Simulation summary

m-HfO2, W(Hf)–O(i) pair, charge -1, spin 1/2, about C1 symmetry, nucleus: O with 1 W at 2.01 Å, 2 Hf at 2.14 to 2.22 Å and 1 O at 2.26 Å, part of the defect, 2.01 Å from the atom with the most spin
functional: r2SCAN on HSE06 geometries
remark: in a test radical the isotropic part was over 25% off the all-electron value
a_iso(¹⁷O): -6.25 MHz
uniaxial hyperfine constant b of the oxygen-17 nucleus (A∥ = a + 2b): -6.38 MHz

alpha-Al2O3 in R-3c, C(O)–Ga(Al) pair, charge 0, spin 1, about C1 symmetry, nucleus: O with 4 Al at 1.86 to 2.06 Å, 2.6 Å from the atom with the most spin
functional: r2SCAN on HSE06 geometries
remark: in a test radical the isotropic part was over 25% off the all-electron value
a_iso(¹⁷O): -17.2 MHz
uniaxial hyperfine constant b of the oxygen-17 nucleus (A∥ = a + 2b): -5.50 MHz

monoclinic ZrO2 in P21/c, Sr on Zr's site next to Ta on Zr's site, charge -2, spin 1/2, about C1 symmetry, nucleus: O with 1 Ta at 1.95 Å, 1 Zr at 1.98 Å and 1 Sr at 2.29 Å, 1.95 Å from the atom with the most spin
functional: PBEsol on HSE06 geometries
a_iso(¹⁷O): 0.84 MHz
uniaxial hyperfine constant b of the oxygen-17 nucleus (A∥ = a + 2b): -1.26 MHz
quadrupolar coupling constant χ of oxygen-17: 2.18 MHz
N↑ − N↓ in the atom's Voronoi cell: 0.013 electrons

HfZrO4 in Pc, F on O's site next to F on O's site, polar orthorhombic phase, Hf and Zr in alternate (001) planes, charge +1, spin 1/2, on the O site with 1 Hf and 2 Zr at a mean 2.11 Å and the O site with 2 Hf and 1 Zr at a mean 2.11 Å, about C1 symmetry, nucleus: O with 2 Hf at 2.02 to 2.15 Å and 1 Zr at 2.14 Å, 3.52 Å from the atom with the most spin
functional: HSE06 hybrid DFT
remark: this charge is never the stable one
a_iso(¹⁷O): -16.9 MHz
uniaxial hyperfine constant b of the oxygen-17 nucleus (A∥ = a + 2b): -2.40 MHz
quadrupolar coupling constant χ of oxygen-17: 1.80 MHz
asymmetry parameter η: 0.41
N↑ − N↓ in the atom's Voronoi cell: 0.040 electrons
spin-up minus spin-down s occupation in the atom's PAW sphere: 0.002 electrons